DFT results

We ran MACE-MPA-0 (machine-learned potential) on GaAl2BN4 (space group No. 39) and found that its ΔEf is -0.99 eV per atom.
When the (110) surface of HfTaC2 (space group No. 123) (d_slab = 4.5 Å) is calculated with MACE-MPA-0 (machine-learned potential), the surface formation energy is 2.03 J/m².
We ran HSE06 on a neutral N vacancy (site 2 of 2) in β-Si3N4 (space group P63/m) (28-atom cell) and found that its calculated energy separation between the highest filled and lowest empty states is 0.000 eV.
We ran r²SCAN on norsethite BaMgC2O6 (space group No. 166) and found that its calculated minimum direct band gap is 4.775 eV.
We ran LAK on neutral antisite tellurium on the selenium sublattice in W2SeTe3 (space group No. 156) (24-atom cell, chemical potentials of the pure elements) (remark: doubtful: it includes the strain energy of another functional's geometry) and found that its formation energy is 0.87 eV.
We ran PBE on Cs2CaHgF6 (space group No. 225) and found that its static relative permittivity is 11.0.
We ran LDA on Ga5P2N2As (space group No. 8) (remark: doubtful: it includes the strain energy of another functional's geometry) and found that its ΔEf is -0.33 eV per atom.
We ran r²SCAN+rVV10 on Sc substituting for Ti in 1T-TiS2 (space group P-3m1) (under +3% of biaxial strain in the (0001) plane, 16.7% Sc) and found that its electronic density of states near the Fermi level (within about 0.4 eV) is 0.178 states/eV per atom.
We ran rev-vdW-DF2 on the (0001) surface of C40 tungsten disilicide (d_slab = 8.9 Å) (remark: doubtful: it includes the strain energy of another functional's geometry) and found that its surface formation energy is 2.20 J/m².
We ran r²SCAN0 on Sb4Te5Se (space group P1) and found that its calculated maximum bandgap in the neighbourhood of the Fermi energy is 0.870 eV and its calculated energy separation between the highest filled and lowest empty states is 0.870 eV.
When the (11-20) surface of Ru2PtNi (space group No. 156) (d_slab = 4.0 Å) is calculated with PET-OMat-S (machine-learned potential), the surface formation energy is 2.50 J/m².
We ran PBE on a (100) film of TiPt (about 9 Å thick, with Au for the outermost Pt) and found that its work function is 4.56 eV.